r2SCAN meta-GGA run on CsGaS2O8 (P-3) finished: E_g (r2SCAN, no SOC) = 5.80 eV
r2SCAN+U run on CrSnP2O8 (P21/m) finished: electron mass parallel to the b-axis = 0.41 m0, electron effective mass m_e* at 8° to [10−1] = 0.81 m0, electron effective mass m_e* at 29° to [101] = 0.95 m0
r2SCAN+rVV10 run on CrZnCsTe3 (P21/m) finished: Te 5s orbital occupancy per atom = 1.8, DOS-weighted average of E − E_VBM over occupied Te 5s states = -11.17 eV, Te 5p orbital occupancy per atom = 4.8, DOS-weighted average of E − E_VBM over occupied Te 5p states = -2.55 eV
r2SCAN+rVV10 run on C8H10N4NiO6S2 (P-1) finished: formation energy per atom = -0.54 eV per atom
r2SCAN meta-GGA run on Cr2Rh6Ir (C2/m) finished: DOS at the Fermi level (SOC included) = 0.93 per eV per atom, binding energy per atom relative to free atoms (SOC included) = 5.09 eV per atom
r2SCAN meta-GGA run on Zn4Dy8Ba5O21 (I4/m) finished: ratio of bulk to shear moduli (K/G) = 2.14, longitudinal acoustic velocity = 5.23 km s⁻¹, shear wave velocity = 2.80 km s⁻¹, v_m = 3.13 km s⁻¹, θ_D = 385 K, glass limit of κ_lat = 1.0 W/m-K
r2SCAN meta-GGA run on Y2Cu16Zn (R3m) finished: N(E_F) = 0.44 per eV per atom
r2SCAN meta-GGA run on Ca3MgNi14 (R3m) finished: principal EFG component V_zz at the Mg site = 0.38 ×10²¹ V/m², η_Q(Mg) = 0.00, absolute value of the nuclear quadrupole coupling constant of magnesium = 1.84 MHz, highest Mg NQR frequency = 0.553 MHz
r2SCAN meta-GGA run on Pd5Ca (P6/mmm) finished: intensity reflection coefficient at 450 nm = 57 %, intensity reflection coefficient at 550 nm = 63 %, intensity reflection coefficient at 633 nm = 66 %, intensity reflection coefficient at 650 nm = 67 %
r2SCAN+U run on Fe12Co2Zn3O24 (Imm2) finished: hole effective mass along a = 4.3 m0, hole effective mass along c = 4.6 m0, m_h* (∥ b) = 19 m0
r2SCAN+rVV10 run on CsBSe3 (P21/c) finished: effective mass of holes at 7° to the bc-plane normal = 1.1 m0, m_h* (∥ b) = 1.4 m0, m_h* (7° from c) = 2.1 m0
r2SCAN meta-GGA run on Y3IrAgAuIn3 (P-6) finished: V/N = 22.3 Å³ per atom
r2SCAN+rVV10 run on ZrNaKCl6 (P-31c) finished: conduction-band density-of-states effective mass = 16 m0, conduction band effective density of states N_c at 300 K = 1.6e+21 cm^-3, CB1–CB2 separation = 0.00 eV, effective mass of holes = 14 m0, m*_DOS,h = 23 m0, 300 K effective density of valence-band states N_V = 2.7e+21 cm^-3
r2SCAN meta-GGA run on BiAu2Ag5 (Immm) finished: interband contribution to ε_2 at 3 eV = 5.5, interband contribution to ε_2 at 5 eV = 4.7
r2SCAN meta-GGA run on ZnZr6O (P-1) finished: interband contribution to ε_2 at 3 eV = 15, interband contribution to ε_2 at 5 eV = 7.6
r2SCAN+rVV10 run on LaNaCsCl5 (C2/c) finished: m_e*[001] = 26 m0
GW (G0W0 from r2SCAN) run on RhFe3Zn2O8 (R-3m) finished: theoretical bandgap energy = 2.09 eV
r2SCAN meta-GGA run on ZnAuCa (Imm2) finished: average Bader charge of Ca = 1.42 e, average Bader charge of Au = -1.30 e, average Bader charge of Zn = -0.12 e
HSE06 hybrid DFT run on C11H7ClFN3O (P-1) finished: theoretical direct band gap = 4.23 eV, theoretical E_g (with SOC) = 4.15 eV
r2SCAN meta-GGA run on Zr5Mn4Al (Pmmm) finished: elastic tensor component C11 = 149 GPa, elastic tensor component C12 = 67.0 GPa, elastic tensor component C13 = 52.8 GPa, elastic tensor component C22 = 133 GPa, elastic tensor component C23 = 68.8 GPa, elastic tensor component C33 = 156 GPa
r2SCAN meta-GGA run on Ir9CoCr2 (P4/mmm) finished: worst-axis ρ_0λ = 8.94 ×10⁻¹⁶ Ω m², transport spin polarization P_t = 34 %
r2SCAN meta-GGA run on La8Sn2Ge (C2/m) finished: Sn 5p orbital occupancy per atom = 2.8, centre of gravity of the occupied Sn 5p states with respect to the Fermi energy = -2.00 eV, Ge 4s orbital occupancy per atom = 1.3, centre of gravity of the occupied Ge 4s states with respect to the Fermi energy = -8.18 eV, Ge 4p orbital occupancy per atom = 2.8, centre of gravity of the occupied Ge 4p states with respect to the Fermi energy = -2.11 eV
r2SCAN meta-GGA run on La6IrAg5 (Cmmm) finished: wavelength of the dip in R(λ) = 670 nm, reflectivity at the dip = 46 %
r2SCAN meta-GGA run on ZrRhPd (Cmmm) finished: Zr 4d orbital occupancy per atom = 2.8, centre of gravity of the occupied Zr 4d states with respect to the Fermi energy = -3.15 eV, Rh 4d orbital occupancy per atom = 8.3, centre of gravity of the occupied Rh 4d states with respect to the Fermi energy = -2.77 eV, Pd 4d orbital occupancy per atom = 9.2, centre of gravity of the occupied Pd 4d states with respect to the Fermi energy = -3.66 eV